Computed values

In4Al4NAs7 in R3m, No. 160, at 2 gigapascals / PBEsol (remark: without LO-TO splitting) / top optical phonon: 698 cm⁻¹
CeSnO4 in P4/mmm, No. 123, (001) biaxial strain, ε = -4.5% / PBEsol / calculated smallest direct gap: 1.139 eV
ordered K0.25Na0.25Li0.5BeP in C2/m, No. 12 / HSE06 / density: 1.997 g/cm³ / mean distance to the nearest neighbour: 2.390 Å / lattice constant a: 18.04 Å / lattice constant b: 3.659 Å / lattice constant c: 6.348 Å / β of the conventional cell: 110.5 °
LaNi2P2 in I4/mmm, No. 139, at 7.5 gigapascals / r2SCAN / change in volume: -5.372 %
Ba2LiAuO4 in P4/mmm, No. 123 / SevenNet-l3i5 (machine-learned potential) / shear modulus (Hill average): 35.72 GPa / Young's modulus (Hill average): 91.52 GPa / Poisson's ratio (Hill average): 0.281 / longitudinal speed of sound in a polycrystal: 4.172 km/s / transverse speed of sound in a polycrystal: 2.302 km/s / elastic Debye temperature: 298.7 K
Rb2Mg2H4ClF in I4/mmm, No. 139 / PBEsol+D3(BJ)-ATM / transverse speed of sound in a polycrystal: 3.150 km/s / elastic Debye temperature: 418.0 K
MgZn5S3Se3 in P3m1, No. 156 / CAM-B3LYP / calculated band gap: 5.4 eV
Ta2Mo4C3N3 in P3m1, No. 156 / PBEsol / calculated band gap: 0.0 eV
ordered SnS0.375Se0.125Te0.5 in R-3m, No. 166 / HSE06 (remark: doubtful: it includes the strain energy of another functional's geometry) / energy of formation: -0.3 eV per atom
vanadium disulfide in R3m, No. 160 / r2SCAN+D3(BJ)-ATM / density of states within about 0.2 eV of the Fermi level: 0.213 states/eV per atom / mean Fermi velocity: 1.381 10⁵ m/s / spin polarisation near the Fermi level: -74.06 % / largest spin moment on one atom: 0.968 μB
Mg2Pt4Pd2B in I4/mmm, No. 139 / r2SCAN / resistivity from phonons at 300 K (in the basal plane): 13.63 μΩ cm / resistivity from phonons at 300 K (along c): 14.12 μΩ cm / electron-phonon coupling constant λ: 0.189 / electrons' mean free path at 300 K: 15.94 nm
LaAgMgCd4 in P4/mmm / LDA / energy of formation: -0.1 eV per atom